{"compound": "CdTe (F-43m) with Sb replacing 6.25% of the Te atoms (9.0×10²⁰ cm⁻³)", "system": "neutral dopants in a periodic supercell, lattice constants fixed at the undoped r2SCAN+rVV10 values, without SOC", "method": "r²SCAN", "remark": "the same calculation in HSE06 missed its lab check; the mass is rough, as the band is strongly mixed", "optical effective mass of holes m*_opt [m0]": 0.617, "ħω_p [eV]": 1.42}
{"compound": "Bi_4 cluster on H-terminated 4H-SiC(0001) (one H per top-layer Si atom)", "system": "lowest-energy structure found, unreacted with the surface", "method": "r2SCAN+rVV10", "remark": "this method missed its lab check", "E_b/n relative to isolated gas-phase atoms (positive = bound) [eV]": 2.07, "fragmentation energy into adsorbed clusters of 2 and 2 atoms [eV]": 3.31}
{"compound": "gas-phase dissociation CoCp(CO)(CNMe) → CoCp(CNMe) + CO", "system": "CNMe: methyl isocyanide", "method": "PBE0-D3(BJ)//ωB97X-D3(BJ)", "remark": "not checked against measurements", "bond dissociation energy at 0 K [eV]": 1.32}
{"compound": "SnO2:Mn (P42/mnm, 4.17% of the Sn sublattice, [Mn] = 1.1×10²¹ cm⁻³)", "system": "without spin-orbit coupling, periodic arrangement of neutral dopant atoms, undoped bulk r2SCAN cell dimensions", "method": "LAK on r2SCAN geometries", "remark": "not checked against measurements; one dopant per cell can't show mixed charge states", "number of delocalized host-band carriers per dopant atom": 0.00}
{"compound": "amorphous Al2O3 on β-Ga2O3(-201)", "system": "Al atom (bonded to 5 O at 1.76 to 2.04 Å; 3.2 Å from the defect's centre; 3.8 Å into the amorphous Al2O3 from the interface) at an O vacancy (charge +2; 1.9 Å into the amorphous Al2O3 from the interface) in a stack", "method": "HSE06", "remark": "one small model of the interface; the glass has partly ordered", "net charge on Al from ground-state IAO population analysis [e]": 1.35}
{"compound": "monoclinic ZrO2", "space_group": "P21/c", "system": "N on O's site next to Ta on Zr's site, in its lowest form at each charge", "method": "HSE06", "remark": "not checked against measurements", "trace of the relaxation volume tensor for q = -1, E_F at the VBM [Å^3]": -0.5, "Ω_rel for q = -1 with E_F at the conduction-band minimum [Å^3]": 0.1}
{"compound": "hydroxylated α-cristobalite SiO2(101) with 4.9 single silanols per nm²", "system": "reaction O-Co(C5H5)* + NH3 → O-Co(NH2)* + CpH (co-reactant's ligand exchange; following O-H* + CoCp2 → O-Co(C5H5)* + CpH; the grafted Co is bonded to one O and one OH of the surface), A = 1.63 nm² per surface cell", "method": "r2SCAN+rVV10", "remark": "the reference surface isn't in its lowest form", "TS bond length r(Co–C), longest of 5 bonds broken in the reaction [Å]": 2.11, "lower bound on the imaginary frequency of the transition state [1/cm]": 123}
{"compound": "otherwise chlorine-terminated Si(001)-2×1 surface", "system": "reaction B(CH3)3(g) → B(CH3)2* + CH3* (dissociative adsorption) at the two atoms of one dimer (bare Si and bare Si), in-plane supercell area of 2.36 nm²", "method": "RPBE//r2SCAN+rVV10", "remark": "not checked against measurements", "binding energy of the reactant to the surface (negative if bound) [eV]": 0.37, "reaction energy ΔE_r with respect to the isolated reactants [eV]": -1.05}
{"compound": "gaseous InF3(PMe3)", "system": "name: trifluoro(trimethylphosphine)indium", "method": "G0W0@ωB97X-D3(BJ)//ωB97X-D3(BJ)", "remark": "not checked against measurements", "binding energy of occupied level 8, counted from the highest, with levels of like energy grouped [eV]": 15.2, "binding energy of occupied level 9, counted from the highest, with levels of like energy grouped [eV]": 15.7, "binding energy of occupied level 10, counted from the highest, with levels of like energy grouped [eV]": 16.4, "binding energy of occupied level 11, counted from the highest, with levels of like energy grouped [eV]": 16.8, "binding energy of occupied level 12, counted from the highest, with levels of like energy grouped [eV]": 19.4, "binding energy of occupied level 13, counted from the highest, with levels of like energy grouped [eV]": 24.3}
{"compound": "amorphous indium gallium oxide with an atomic In:Ga ratio of 1:2", "system": "O atom (bonded to 2 In and 1 Ga; 2.86 Å from the defect) at interstitial H (charge -1; as H on metal; nearest metals Ga at 1.7 Å, In at 1.9 Å, In at 2.4 Å, Ga at 2.9 Å and Ga at 3.4 Å)", "method": "HSE06 on r2SCAN geometries", "remark": "such values missed their lab check; a learned potential made the glass; usually not the lowest form at this charge", "C_Q(¹⁷O) [MHz]": 5.17}
{"compound": "wurtzite AlN", "space_group": "P63mc", "system": "Al-site Ru, charge +2, spin 1/2, about Cs symmetry, nucleus: Al with 4 N at 1.87 to 1.96 Å, 3.2 Å from the atom with the most spin", "method": "HSE06", "remark": "the isotropic part lacks core polarization", "a_iso(²⁷Al) [MHz]": 4.82, "²⁷Al anisotropic hyperfine constant b (A∥ = a + 2b) [MHz]": 2.46}
{"compound": "Ge-I", "system": "C at a substitutional site paired with N at a substitutional site, at the measured lattice, charge -2, spin 1/2, about C1 symmetry, nucleus: Ge with 4 Ge at 2.46 to 2.52 Å, 5.59 Å from the atom with the most spin", "method": "DD-PBE0 on HSE06 geometries", "remark": "probably depends on the cell's size; the isotropic part lacks core polarization", "a_iso(⁷³Ge) [MHz]": -11.3, "b(⁷³Ge) (hyperfine tensor with A∥ = a + 2b) [MHz]": -1.40}
{"compound": "baddeleyite-type HfO2", "system": "Hf-site Al paired with Hf-site Ca, q = -3", "method": "r²SCAN", "remark": "such values missed their lab check", "O 1s XPS binding energy shift from the pristine host (initial-state approximation, one atom 0.9 Å away from the defect center) [eV]": -1.60, "O 1s XPS binding energy shift from the pristine host (initial-state approximation, one atom 2.2 Å away from the defect center) [eV]": -0.71, "O 1s XPS binding energy shift from the pristine host (initial-state approximation, one atom 2.3 Å away from the defect center) [eV]": -0.76, "O 1s XPS binding energy shift from the pristine host (initial-state approximation, one atom 2.5 Å away from the defect center) [eV]": -0.95, "initial-state O 1s BE shift vs. pristine bulk (one atom at 3.1 Å from the defect center, lower-valued of 2 distinct environments there) [eV]": -1.19, "initial-state chemical shift of the oxygen 1s binding energy, referenced to the perfect lattice, for the atom with the higher value of 2 distinct kinds lying 3.1 Å from the centre of the defect [eV]": -0.79}
{"compound": "aqueous [In(C2H3N3)2(OH)(H2O)3]²⁺", "system": "octahedral, singlet, ligand bound by 2 ring N, protonated at ring N ×2; ligand, in any protonation state: 1,2,4-triazole", "method": "ωB97M-V/SMD//B3LYP-D4 with no outer waters", "In IAO atomic charge [e]": 1.56, "mean intrinsic atomic orbital charge per 1,2,4-triazole ligand [e]": 0.33, "mean IAO fragment charge per aquo ligand [e]": 0.14, "sum of IAO atomic charges over the OH ligand [e]": -0.62, "max q_IAO(H) [e]": 0.440}
{"compound": "amorphous In-Ga-Zn oxide (In:Ga:Zn = 1:4:1)", "system": "O atom (bonded to 1 In and 2 Ga; 2.69 Å from the defect) at an O vacancy holding two H (charge +2; as one H on metal and a hydroxyl; the missing O was bonded to 1 In, 1 Ga and 1 Zn; nearest metals Ga at 2.1 Å, Zn at 2.2 Å, In at 2.7 Å, Ga at 2.8 Å and Zn at 3.1 Å)", "method": "HSE06 on r2SCAN geometries", "remark": "such values missed their lab check; a learned potential made the glass", "C_Q(¹⁷O) [MHz]": 6.16}
{"compound": "dissociation of adsorbed CH3CH2OH into CH2CH2OH* and H* on Ru(0001) carrying 0.6 p-cymene per nm²", "system": "1.59 nm² cell, cymene: p-cymene", "method": "rev-vdW-DF2", "remark": "not checked against measurements", "reaction energy relative to isolated adsorbed species, without coadsorbate interactions [eV]": -0.11}